At the DFT-LDA level, indium bismuthide (InBi) (P4/nmm) shows a ⟨vF⟩ of 6.331 10⁵ m/s.
At the r2SCAN meta-GGA level, TiAg (P4/nmm) (remark: doubtful) shows a ⟨vF⟩ of 4.549 10⁵ m/s.